Computed values

With PBEsol on r²SCAN+rVV10 geometries, we obtain for a freestanding (111)-oriented ZrO2 thin film 6 cation layers thick, cut from the ferroelectric orthorhombic Pca2_1 phase (polar axis c, with 1 × (OH⁻ added on the positive face and H⁺ added on the negative face), doped with 1 Sr for Zr and 1 O vacancy per 46 Å² cell, dopants in the middle layers) (remark: not checked against measurements; the doped film is only metastable) an energy of solution of rock-salt SrO with formation of monoclinic ZrO2 of 0.964 eV per Sr. Calculations on a free-standing (0001) La2O3 slab (hexagonal, P-3m1) comprising 6 cation layers (indexed on a 3.9 × 3.9 × 6.1 Å cell, 2×2 cell, bare, doped with 2 Sr for La and 1 O vacancy per 53 Å² cell, dopants in the outermost cation layer) with PBEsol on r²SCAN+rVV10 geometries (remark: not checked against measurements) yield a solution energy (taking up rock-salt SrO and giving off hexagonal La2O3) of 0.401 eV per Sr and a Δ(E_vac,near − E_vac,far) on doping (faces near to and far from the dopants) of -0.24 eV.